With AM05, we obtain for Tl(Na)^{0} (site 2 of 2) in AgF6Na2Tl (R3, #146) (supercell size: 30 atoms, reference: pure elements) (remark: doubtful: it includes the strain energy of another functional's geometry) a defect formation energy of 2.34 eV. Calculations on In4MgNi2 (R-3m, #166) with MACE-MPA-0 (machine-learned potential) yield a bulk modulus of 54 GPa. Calculations on a (100) slab of Al2As6Ga3In (C2, #5) (6.1 Å slab) with HSE06 yield a surface energy of 0.76 J/m2. Calculations on Ga3NiSr (I4mm, #107) with LDA yield an energy of formation of -0.49 eV/atom.